DFT results

DFT-HSE06 predicts that a V_O–H complex near the o-Hf0.5Zr0.5O2(100)/a-SiO2 interface (at a depth of 1.8 Å in orthorhombic Hf0.5Zr0.5O2, measured from interface 1) (remark: one site in one model) has a spin-only total magnetic moment of the supercell, charge state 0 of 1 Bohr magnetons, a nearest-neighbor distance of the H atom, to Hf, charge state 0 of 2.058 angstrom, an atomic charge of H in the intrinsic atomic orbital basis, charge state 0 of -0.35 e and a highest Hirshfeld atomic spin density, on Zr, q = 0 of 0.60 Bohr magnetons.

DFT-HSE06 predicts that an extra hydrogen atom in an interstitial position near the Al2O3/SiC(0001) boundary (4H polytype) (interface 2, Al2O3 against the C face ((000-1)) of 4H-SiC, 5.1 Å into the 4H-SiC, bonded to 1 C and 1 Si when charged +1, to 3 Si when charged -1) (remark: one site in one model) has a spin-only total magnetic moment of the supercell, charge state -1 of 0.00 Bohr magnetons, a nearest-neighbor distance of the H atom, to Si, charge state -1 of 1.722 angstrom and an atomic charge of H in the intrinsic atomic orbital basis, charge state -1 of -0.29 e.